Computed values

Calculations on the V_Zr–P complex in ZrSi2 [Cmcm, No. 63] (P coordinated by 2 Si and 5 Zr, one Si displaced from its own site onto the Zr sublattice, vacancy formation energy included, P referenced to P2 gas and removed Zr to elemental Zr) with r2SCAN meta-GGA (remark: not checked against measurements) yield a solution energy E_sol excluding zero-point energy of 3.26 eV and a solution energy E_sol including zero-point energy of 3.29 eV.
With HSE06 on r2SCAN geometries, we obtain for an additional tungsten atom in the amorphous Zr2Al2O7 matrix (net charge +6, Fermi energy at midgap, cell average over ground-state sites) (remark: not checked against measurements; a learned potential made the glass) an insertion energy relative to an isolated W atom of -6.44 eV.
With r2SCAN on rescaled RPBE geometries, we obtain for Ar at a vacancy trap site in Co [Fm-3m, No. 225] (FM, vacancy-trapped Ar coordinated by 12 Co, relative to Ar gas, vacancy formation counted) (remark: not checked against measurements; this functional tends to overestimate metals' moments) a solution energy E_sol excluding zero-point energy of 8.14 eV and a solution energy including RPBE zero-point energy of 8.16 eV.
Calculations on the V_Ta–B complex in Ta2AlC [P6_3/mmc, No. 194] (B next to 2 Al and 4 Ta, one Al atom moved from its own site to a site of Ta, including the vacancy's formation, B taken from α-rhombohedral B, removed Ta referred to the pure element) with PBEsol on rescaled r2SCAN geometries (remark: not checked against measurements; a site further from the vacancy may bind it more) yield a solution energy E_sol excluding zero-point energy of 4.25 eV.
With r2SCAN meta-GGA, we obtain for an additional nickel atom in the amorphous TiSi2O6 matrix (net charge +2, Fermi energy at midgap, cell average over ground-state sites) (remark: not checked against measurements; a learned potential made the glass; the glass settled further in some cells) a solution energy referenced to bulk Ni of 0.35 eV and an insertion energy relative to an isolated Ni atom of -4.24 eV.
With r2SCAN meta-GGA, we obtain for an additional indium atom in the amorphous Ru37Ta37N26 matrix (relaxed from the largest voids, site-averaged) (remark: not checked against measurements; a learned potential made the glass) a solution energy referenced to bulk In of 1.84 eV.
Calculations on lithium on the rhodium site (Li(Rh)) in RhSi [Pnma, No. 62] with RPBE on r2SCAN geometries (remark: not checked against measurements) yield a defect formation energy of dissolved Li, chemical potentials fixed by bulk Li and bulk Rh of 1.55 eV.
With optB86b-vdW on r2SCAN geometries, we obtain for manganese on the silicon site (Mn(Si)) in Pd2Si [P-62m, No. 189] (energetically preferred site among the inequivalent ones) (remark: not checked against measurements) a defect formation energy of dissolved Mn, chemical potentials fixed by bulk Mn and bulk Si of 1.63 eV.